Simulation summary

With PET-OMat-S (machine-learned potential), we obtain for the neutral cobalt vacancy in Ru$_2$RhCoAl$_4$ (R-3m) (32-atom cell, from the pure elements) a formation energy of 1.7 eV.
With PET-OMat-S (machine-learned potential), we obtain for the neutral copper vacancy in a sheet of cuprous iodide (36-atom cell, I-rich) a formation energy of -0.8 eV.
With r²SCAN+D3(BJ), we obtain for the neutral silicon vacancy (4-fold site) in RhSi$_2$ (Cmce) (48-atom cell, Si-rich) (remark: doubtful) a formation energy of 1.9 eV.
Calculations on a neutral nickel-on-phosphorus antisite in ScNi$_2$P$_2$ (P-3m1) (30-atom cell, from the pure elements) with r²SCAN+rVV10 yield a formation energy of 3.2 eV.
Calculations on neutral copper at an interstitial site in ordered In$_{0.6}$Ga$_{0.4}$P (Imm2) (30-atom cell, from the pure elements) with hybrid DFT (HSE06) (remark: doubtful: it includes the strain energy of another functional's geometry) yield a formation energy of 2.1 eV.
With r²SCAN+D3(BJ)-ATM, we obtain for the neutral oxygen vacancy (next to 1 Sb and 2 V) in SbVO$_4$ (I4$_1$md) (24-atom cell, from the pure elements) (remark: doubtful: it includes the strain energy of another functional's geometry) a formation energy of 4.1 eV.
Calculations on a neutral Sn-on-In antisite (site 3 of 4) in In9Sn2Bi (P4/mmm) (24-atom cell, from the pure elements) with r²SCAN+SOC (remark: doubtful: it includes the strain energy of another functional's geometry) yield a formation energy of 0.2 eV.
With mBEEF, we obtain for a neutral Cu interstitial in Cd6SSe2Te3 (Pmm2) (24-atom cell, from the pure elements) (remark: doubtful: it includes the strain energy of another functional's geometry) a formation energy of 1.9 eV.